## SiH₂ [No. 62]
the Bethe-Salpeter equation (on r2SCAN's bands) results
S_1 exciton binding energy (BSE): 0.861 eV
energy offset ΔE of the lowest optically bright exciton from the lowest singlet state: 11 meV
total oscillator strength f_tot of the first bright exciton: 10.76 per nm³
oscillator strength f of the lowest-energy bright exciton, maximized over light polarization: 32.3 per nm³
E(S_1) − E(T_1): 281.9 meV

## Pb₂V₂O₇ [No. 15]
G₀W₀@r2SCAN (with r2SCAN's spin-orbit coupling added) results
smallest direct bandgap in single-shot GW (G₀W₀) with spin–orbit effects: 4.33 eV
calculated ΔE_g (direct minus fundamental, SOC-corrected G0W0): 0.02 eV

## LuOI [No. 129]
DFT (r2SCAN) results
maximum eigenvalue of the hole effective-mass tensor: 4.47 mₑ
VB1–VB2 splitting at the VBM: 0.22 eV
smallest splitting between the lowest and next conduction bands near the conduction band minimum: 0.00 eV
minimum energy spacing between the highest and second-highest valence bands near the band edge: 0.00 eV
mean intralayer effective mass of holes with the r²SCAN functional: 0.47 mₑ

## GaSiS [P-3m1]
hybrid DFT (HSE06) results
calculated direct gap E_g^dir: 1.74 eV
D_calc: 3.11 g/cm3